Simulation summary

Task: estimate the r²SCAN result for amorphous Ta0.59La0.26Hf0.15O2.17 (remark: a learned potential made the glass).
Answer: DC dielectric constant 20.2

Task: estimate the r²SCAN result for amorphous Ta0.48W0.26Ge0.17Ti0.09O2.5 (remark: a learned potential made the glass).
Answer: DC dielectric constant 13.2

Task: estimate the r²SCAN result for amorphous In53Ge25Si13Sn9 oxide (remark: a learned potential made the glass).
Answer: DC dielectric constant 12.3

Q: What does r²SCAN give for amorphous B53Si47 oxynitride with 32% N (remark: a learned potential made the glass)?
A: The DC dielectric constant is 4.35.

Task: estimate the r²SCAN result for amorphous Al0.74Mg0.18Hf0.08O1.45 (remark: a learned potential made the glass).
Answer: DC dielectric constant 10.3

Q: What does r²SCAN give for amorphous Zn0.76In0.14Al0.1Ox (remark: a learned potential made the glass)?
A: The DC dielectric constant is 12.5.

Q: What does r²SCAN give for amorphous zinc tin oxide (Sn/(Zn+Sn) = 0.35) (remark: a learned potential made the glass)?
A: The DC dielectric constant is 13.8.

Task: estimate the r²SCAN result for amorphous aluminum lanthanum oxynitride (Al0.95La0.05O0.6N0.6) (remark: a learned potential made the glass).
Answer: DC dielectric constant 10.8

Task: estimate the r²SCAN result for amorphous silicon boron oxynitride (Si0.65B0.35O0.482N0.895) (remark: a learned potential made the glass).
Answer: DC dielectric constant 6.09

Q: What does r²SCAN give for amorphous Sn61Mg18Zn14Hf7 oxide (remark: a learned potential made the glass)?
A: The DC dielectric constant is 15.3.

Q: What does r²SCAN give for amorphous Hf0.57Ti0.43Ox (remark: a learned potential made the glass)?
A: The DC dielectric constant is 24.4.

Task: estimate the r²SCAN result for amorphous Ti0.49Ge0.15Te0.36Ox (remark: a learned potential made the glass).
Answer: DC dielectric constant 20.5

Q: What does r²SCAN give for amorphous Hf0.5Zr0.29Y0.21O1.9 (remark: a learned potential made the glass)?
A: The DC dielectric constant is 20.4.

Q: What does r²SCAN give for amorphous Ta0.59Y0.22La0.19O2.09 (remark: a learned potential made the glass)?
A: The DC dielectric constant is 20.1.

Q: What does r²SCAN give for amorphous silicon lanthanum aluminum oxynitride (Si0.7La0.16Al0.14O0.426N0.949) (remark: a learned potential made the glass)?
A: The DC dielectric constant is 11.6.

Task: estimate the r²SCAN result for amorphous Sn0.38Zn0.31In0.18Ge0.13O1.6 (remark: a learned potential made the glass).
Answer: DC dielectric constant 12.9

Q: What does r²SCAN give for amorphous Sr0.42Ta0.38Y0.13Al0.07O1.67 (remark: a learned potential made the glass)?
A: The DC dielectric constant is 13.8.

Q: What does r²SCAN give for amorphous Al0.32Si0.3B0.22Ba0.16O1.57 (remark: a learned potential made the glass)?
A: The DC dielectric constant is 6.78.

Task: estimate the r²SCAN result for amorphous Ge30Te26S24Se20 (remark: a learned potential made the glass).
Answer: DC dielectric constant 11.5

Task: estimate the r²SCAN result for amorphous hafnium scandium oxynitride (Hf0.91Sc0.09O0.782N0.782) (remark: a learned potential made the glass).
Answer: DC dielectric constant 24.0

Q: What does r²SCAN give for amorphous Y0.52Ta0.48O1.98 (remark: a learned potential made the glass)?
A: The DC dielectric constant is 19.8.

Q: What does r²SCAN give for amorphous Sb0.52Te0.33S0.15 (remark: a learned potential made the glass)?
A: The DC dielectric constant is 40.4.

Q: What does r²SCAN give for amorphous Zn0.58Ga0.24Si0.18O1.3 (remark: a learned potential made the glass)?
A: The DC dielectric constant is 10.6.

Q: What does r²SCAN give for amorphous silicon calcium barium oxynitride (Si0.56Ca0.32Ba0.12O0.685N0.583) (remark: a learned potential made the glass)?
A: The DC dielectric constant is 10.9.